Computed values

crystal  symmetry  case  theory  remark  result
amorphous In-Ga-Zn oxide (In:Ga:Zn = 1:1:4)  -  Ga atom (bonded to 4 O; 3.53 Å from the defect) at interstitial H (charge -1; as a hydroxyl; nearest metals Zn at 2.2 Å, Zn at 2.7 Å, In at 2.7 Å, Zn at 2.7 Å and Zn at 2.8 Å)  HSE06 on r2SCAN geometries  such values missed their lab check; a learned potential made the glass; it may ionize in a larger cell; metals trap two of the electrons, and in HSE06 such forms are almost never as stable as charge +1  quadrupole coupling C_Q of ⁷¹Ga 15.5 MHz
diamond cubic silicon  Fd-3m  B_Si–Cr_i center, charge +1, spin 2, about Cs symmetry, nucleus: Cr with 1 B at 2.23 Å and 9 Si at 2.47 to 2.82 Å, part of the defect and with the most spin  HSE  transition-metal guests' couplings missed their lab check; the orbital term is left out, and may be large  isotropic ⁵³Cr hyperfine coupling a 17.7 MHz; axial ⁵³Cr hyperfine coupling b (A∥ = a + 2b) 3.96 MHz